Task: estimate the SCAN0 result for CuAgAl₂S₃Te (space group P1) (P1 ordering, 50% unlike pairs) (remark: doubtful: it includes the strain energy of another functional's geometry).
Answer: energy relative to the P1 ordering with 67% unlike pairs 58.10 meV/atom

Task: estimate the PET-OMat-S (machine-learned potential) result for BeCu2SiTeSe3 (space group P1) (P1 order with 50% unlike pairs).
Answer: energy relative to the P1 ordering with 67% unlike pairs 98.03 meV/atom

Task: estimate the MACE-MPA-0 (machine-learned potential) result for Zr₃S₂Te₂Se₂ (space group P1) (P1 ordering, 60% unlike pairs) (remark: doubtful: it includes the strain energy of another functional's geometry).
Answer: energy relative to the P1 ordering with 67% unlike pairs 0.190 meV/atom

Task: estimate the TPSSh result for Ag₂CdGeTe₃S (space group Cm) (Cm ordering, 67% unlike pairs) (remark: doubtful: it includes the strain energy of another functional's geometry).
Answer: energy relative to the P1 ordering with 67% unlike pairs 7.283 meV/atom